{"formula": "CaNi4Ir2", "sg": "I4/mmm", "xc": "r²SCAN", "computed band gap in the presence of spin-orbit coupling [eV]": 0.00}
{"formula": "Ta4Mn3Ru", "sg": "Pmmm, No. 47", "xc": "r²SCAN", "average Ta Bader charge [e]": 0.86, "average Mn Bader charge [e]": -0.67, "average Ru Bader charge [e]": -1.45}
{"formula": "CaZn3Sn4O12", "sg": "Im-3, No. 204", "xc": "r²SCAN", "O 2p orbital occupancy per atom": 5.2, "O 2p-band center vs. VBM (occupied states) [eV]": -2.43}
{"formula": "Cu4Ti7S16", "sg": "R3m, No. 160", "xc": "HSE06", "computed band-gap energy [eV]": 0.4}